{"compound": "SrPbZr2O6", "space_group": "I-42m, No. 121", "method": "DFT (PBEsol)", "remark": "doubtful", "orientationally averaged effective hole mass (harmonic average) [mₑ]": 1.652}
{"compound": "ordered Ga0.125Al0.875N", "space_group": "P3m1, No. 156", "system": "(0001) in-plane biaxial strain of -1.5%", "method": "DFT (PBE)", "orientationally averaged effective hole mass (harmonic average) [mₑ]": 0.753, "E_strained − E_unstrained [meV per atom]": 7.084, "average of the two in-plane principal stresses (tension taken as positive) [GPa]": -7.068}
{"compound": "39R-SiC", "space_group": "R3m", "system": "+2.25% uniaxial strain along [0001], other dimensions held", "method": "DFT (PBEsol)", "orientationally averaged effective hole mass (harmonic average) [mₑ]": 0.702, "E_strained − E_unstrained [meV per atom]": 8.574, "uniaxial stress (+ tensile, − compressive) [GPa]": 11.67, "experimental value": "unstrained SiC (6H, P63mc): hole mass 1 m_e"}
{"compound": "Hg3AsSe4I", "space_group": "P6_3mc, No. 186", "system": "pressure: 1.5 GPa", "method": "DFT (PBEsol)", "orientationally averaged effective hole mass (harmonic average) [mₑ]": 0.953}
{"compound": "ordered Ba0.5Sr0.5HfO3", "space_group": "Cmmm, No. 65", "method": "DFT (r2SCAN)", "remark": "doubtful", "orientationally averaged effective hole mass (harmonic average) [mₑ]": 1.549}
{"compound": "ordered BiOCl0.75Br0.25", "space_group": "Amm2, No. 38", "method": "vdW-DF2", "remark": "doubtful", "orientationally averaged effective hole mass (harmonic average) [mₑ]": 1.757}
{"compound": "arsenopyrite-type RuSbS", "system": "under uniaxial strain of +0.75% in the [010] direction", "method": "DFT (PBEsol)", "orientationally averaged effective hole mass (harmonic average) [mₑ]": 0.596, "E_strained − E_unstrained [meV per atom]": 0.862, "uniaxial stress (+ tensile, − compressive) [GPa]": 2.138}
{"compound": "ordered Hf0.5Zr0.5SnS4", "space_group": "Pm, No. 6", "system": "(001) in-plane biaxial strain of +1%", "method": "r2SCAN+D3(BJ)", "orientationally averaged effective hole mass (harmonic average) [mₑ]": 0.638}
{"compound": "ordered Mg0.5Cd0.5SnO3", "space_group": "R3, No. 146", "system": "+2% biaxial strain in (0001), no Poisson relaxation", "method": "DFT (PBEsol)", "orientationally averaged effective hole mass (harmonic average) [mₑ]": 2.291, "E_strained − E_unstrained [meV per atom]": 11.16, "average of the two in-plane principal stresses (tension taken as positive) [GPa]": 7.459}
{"compound": "MgSn3O4", "space_group": "Cm, No. 8", "method": "PBE+D3(BJ)", "orientationally averaged effective hole mass (harmonic average) [mₑ]": 1.625, "Voigt–Reuss–Hill shear modulus [GPa]": 17.61, "Young's modulus (Voigt–Reuss–Hill average) [GPa]": 45.43, "ν (Hill average)": 0.290}
{"compound": "Na2S", "space_group": "P6_3/mmc, No. 194", "system": "pressure: 2 GPa", "method": "WC", "orientationally averaged effective hole mass (harmonic average) [mₑ]": 0.543}
{"compound": "ordered Cd0.5Zn0.5Te", "space_group": "P3m1, No. 156", "system": "(0001) in-plane biaxial strain of +1%", "method": "GLLB-SC", "orientationally averaged effective hole mass (harmonic average) [mₑ]": 0.229}
{"compound": "Ga2BSbAs2", "space_group": "P3m1", "method": "PBEsol+SOC", "orientationally averaged effective hole mass (harmonic average) [mₑ]": 0.109}
{"compound": "Sc4InGaN6", "space_group": "C2/m, No. 12", "system": "(001) in-plane biaxial strain of -4.5%", "method": "DFT-LDA", "remark": "doubtful", "orientationally averaged effective hole mass (harmonic average) [mₑ]": 0.393}
{"compound": "Sc2SeTe2", "system": "two-dimensional crystal", "method": "GLLB-SC", "orientationally averaged effective hole mass (harmonic average) [mₑ]": 0.232}
{"compound": "anatase-type SnO2", "method": "DFT (PBEsol)", "remark": "doubtful", "orientationally averaged effective hole mass (harmonic average) [mₑ]": 3.832}